Computed values

Within RPBE + harmonic transition-state theory on rescaled r2SCAN geometries and vibrations, interstitial Ar diffusion in purple plague (Fm-3m, no. 225) (via Ar–Al kick-out, Ar partial pressure 1 bar, dilute limit with compound formation ignored) (remark: not checked against measurements; one saddle of the network is mostly a move of host atoms, with an assumed prefactor) is found to have a log10 of the permeability in atoms/(m s) (100 °C) of -72.6, a log10 of the permeability in atoms/(m s) (400 °C) of -32.8 and a log10 of the permeability in atoms/(m s) (800 °C) of -14.3.
Interstitial B diffusion in niobium (Im-3m, no. 229) (B2H6/H2 atmosphere at 1 bar per gas, treated as a dilute solid solution with no compound precipitation) was studied in PBEsol + harmonic transition-state theory on rescaled r2SCAN geometries and vibrations (remark: the same calculation in r2SCAN missed its lab check on diffusivities; beyond the dilute limit, so only a formal value), where its log10 of the permeability in atoms/(m s) (100 °C) equals 15.6, its log10 of the permeability in atoms/(m s) (400 °C) equals 21.0 and its log10 of the permeability in atoms/(m s) (800 °C) equals 23.6.